First-principles data

crystal	symmetry	case	functional	remark	result
SrAsP2	P-1	-	HSE06	-	Hill-averaged shear modulus GH 27.29 GPa; Young's modulus (Voigt–Reuss–Hill average) 68.66 GPa; isotropic Poisson ratio (VRH) 0.258; polycrystalline longitudinal elastic wave velocity vl 4.594 km s⁻¹; shear sound speed (polycrystalline) 2.623 km s⁻¹; Debye temperature (elastic) 303.0 K
Ga3Cs2	Fmmm	-	HSE06	-	theoretical highest occupied to lowest unoccupied eigenvalue gap 0.169 eV
TiIrPt	P63/mmc	-	r2SCAN	-	density of states N(E) averaged over approximately EF ± 0.2 eV 0.588 states/eV per atom
MgBa2S2I2	I4/mmm	(100) surface plane, slab thickness = 7.4 Å	HISS	-	ionization potential 5.06 eV
SnPt2SrAs	P21/m	(010) surface plane, slab thickness = 4.5 Å	r2SCAN	-	surface formation energy 0.69 J/m^2
Tl2CaBr4	C2/m	(100) surface plane, slab thickness = 6.1 Å	r2SCAN	-	E_vac − E_CBM 2.70 eV
GaCr2C	R-3m	-	PBEsol	without LO-TO splitting	highest Γ-point phonon frequency 713 1/cm
MgTe	F-43m	Na substituting for Mg, 1 in 16	PBEsol	doubtful	total spin magnetic moment of the cell 0.984 μ_B
Au2Y7Te2	Imm2	neutral v_Te (8-fold site), pure-element reservoirs, 33-atom supercell	MACE-MPA-0 (machine-learned potential)	-	ΔEf 4.08 eV
CoMoTaTi	F-43m	(110) surface plane, slab thickness = 8.7 Å	r2SCAN	-	density of states N(E) averaged over approximately EF ± 0.2 eV 0.775 states/eV per atom
InZrSc2	I4/mmm	-	MACE-MPA-0 (machine-learned potential)	-	elastic modulus C44 38.63 GPa; isotropic Poisson ratio (VRH) 0.263; polycrystalline longitudinal elastic wave velocity vl 4.528 km s⁻¹; shear sound speed (polycrystalline) 2.570 km s⁻¹; Debye temperature (elastic) 300.2 K
GaMg2PN4	Pmn21	-	r2SCAN	doubtful	directionally averaged hole effective mass (harmonic mean) 1.569 m_0
V7Ni	Im-3m	neutral V vacancy (next to 2 Ni and 6 V), 32-atom cell, Ni-rich	PBEsol	-	ΔEf 2.78 eV
CrVTa8C8	P4/m	-	PET-OMat-S (machine-learned potential)	-	E_form -0.58 eV atom⁻¹
Si6GeSn5	Cm	neutral Si_Sn (site 4 of 5), pure-element reservoirs, 36-atom supercell	vdW-DF3-opt1	doubtful: it includes the strain energy of another functional's geometry	ΔEf -0.13 eV
RhCoV6	Pm-3	-	PET-OMat-S (machine-learned potential)	-	Hill-averaged shear modulus GH 94.01 GPa; Young's modulus (Voigt–Reuss–Hill average) 244.1 GPa; elastic modulus C11 374.5 GPa; elastic modulus C12 115.4 GPa; elastic modulus C44 75.69 GPa; isotropic Poisson ratio (VRH) 0.298
ZrSe	Cmcm	-	optB86b-vdW	-	density of states N(E) averaged over approximately EF ± 0.4 eV 0.395 states/eV per atom
Al2Zn2Ca	I4/mmm	(100) surface plane, slab thickness = 8.2 Å	PBEsol	doubtful	WF 3.95 eV
Cs3H2F	Immm	(001) surface plane, slab thickness = 6.5 Å	HSE06	-	surface formation energy 0.23 J/m^2
InGa5Sb3BiAs2	Pm	-	PET-MAD-S 1.6 (machine-learned potential)	-	shear sound speed (polycrystalline) 2.247 km s⁻¹; Debye temperature (elastic) 244.0 K
Ti4C	R-3m	(10-11) surface plane, slab thickness = 5.1 Å	PBEsol	-	density of states N(E) averaged over approximately EF ± 0.2 eV 1.289 states/eV per atom
Rb2Po3	Cc	Cs_Rb (site 2 of 2), substitution level 1/12	PET-MAD-S 1.6 (machine-learned potential)	-	substitutional energy -0.06 eV
ZnRu4Ti3	R-3m	(11-20) surface plane, slab thickness = 10.7 Å	HSE06	-	density of states N(E) averaged over approximately EF ± 0.2 eV 0.419 states/eV per atom
Al3Ni	Pnma	Fe_Al (3-fold site), substitution level 1/24	r2SCAN+rVV10	doubtful: it includes the strain energy of another functional's geometry	substitutional energy 0.70 eV